Compound, Symmetry, System, Functional, Remark, Result
Ti2Ru3RhAl2, Pmm2, "neutral Rh vacancy, 32-atom cell, from the pure elements", r2SCAN-L, doubtful: it includes the strain energy of another functional's geometry, defect formation energy 2.7 eV
D019 Ti3Sn, P63/mmc, "(10-10) surface, 15.2 Å film", r²SCAN, -, vacuum work function 4.3 eV
tantalum palladium telluride TaPd6Te, P4/mmm, "neutral C_i, 32-atom cell, from the pure elements", GGA-PBEsol, -, defect formation energy 2.5 eV
rubidium silver arsenide Rb5AgAs2, R-3m, -, GGA-PBEsol, -, bulk modulus B0 17 GPa
Yb2Si2O7 (ytterbium disilicate), -, "slab model of the (110) surface, about 11 Å thick, with S for the outermost O", r²SCAN, 4f levels left out, calculated minimum vertical band gap 4.544 eV
Bi2Sb4Se3Te6, P1, "As_Se (next to 1 Bi and 5 Sb), 1 in 6", optB88-vdW, doubtful: it includes the strain energy of another functional's geometry, substitution energy E_sub 1.2 eV
cadmium tin zinc oxide CdSn3Zn2O6, Pm, -, r2SCAN+D3(BJ), -, calculated largest gap near EF 0.359 eV; calculated ε(lowest unoccupied) − ε(highest occupied) 0.359 eV
Ag2CuAl intermetallic, P4mm, "Sn_Al, 1 in 8", r²SCAN, -, substitution energy E_sub 1.1 eV
Pb3S2Se, Immm, "(100) surface, 8.4 Å film", SG4, -, ionization potential 4.5 eV
W2RuNi, P4/mmm, "Pd substituting for Ni, 1 in 8", SOGGA, -, average DOS within approximately ±0.4 eV of the Fermi level 0.594 states/eV per atom
indium telluride In2Te, -, "slab model of the (110) surface, about 12 Å thick, with Au for the outermost In", GGA-PBEsol, -, mean nearest-neighbour distance 2.858 Å; z_max − z_min of the atomic positions 10.68 Å; shortest interatomic distance between a substituted site and the remainder of the film 2.653 Å
Hg4S2SeTe, Pmm2, "Cl substituting for Se, 1 in 4", GGA-PBEsol, -, calculated ε(lowest unoccupied) − ε(highest occupied) 0.000 eV
CdPo, F-43m, "(110) surface, 11.8 Å film", N12-SX, -, electron affinity (EA) 3.9 eV
Ca2Zn3Ga4Al intermetallic, P-4m2, -, vdW-DF3-opt2, doubtful, average DOS within approximately ±0.4 eV of the Fermi level 0.306 states/eV per atom
cobalt nickel arsenide Co2Ni3As2, -, "slab model of the (010) surface, about 11 Å thick (on the ordered crystal's own axes), with Fe for the outermost Co", GGA-PBEsol, -, vacuum work function 4.2 eV
In3Se2, R-3m, "(10-11) surface, 3.5 Å film", r²SCAN, doubtful, vacuum work function 4.1 eV
rock-salt InP, Fm-3m, "Pt substituting for In, 1 in 16", PET-OMAD-S (machine-learned potential), -, substitution energy E_sub -1.0 eV
beta-nickel pyrophosphate, -, "(110) surface, 5.0 Å film", GGA-PBEsol, not the ground state, electron affinity (EA) 6.1 eV
Nb4RhPt3 intermetallic, P4/mmm, "(110) surface, 5.9 Å film", r2SCAN+SOC, doubtful: it includes the strain energy of another functional's geometry, surface energy 2.5 J m-2
tungsten phosphide W2P3, C2/m, -, TASK, -, average DOS within approximately ±0.4 eV of the Fermi level 0.300 states/eV per atom
orthorhombic yttrium nickelate perovskite, -, "(001) surface, 7.7 Å film", r2SCAN+rVV10, -, electron affinity (EA) 5.8 eV
Ti4Fe3Pd, P4/mmm, -, GGA-PBEsol, -, average DOS within approximately ±0.4 eV of the Fermi level 0.900 states/eV per atom; spin polarization ratio near the Fermi energy 14.11 %; highest spin moment of any atom 0.458 Bohr magnetons
Pt7Pd2 intermetallic, P-31m, -, PET-OMat-S (machine-learned potential), -, volume per atom 16 A^3/atom
Hg2S5Se3Zn6, P3m1, "P_S (site 4 of 5), 1 in 15", PET-OMat-S (machine-learned potential), -, substitution energy E_sub 1.8 eV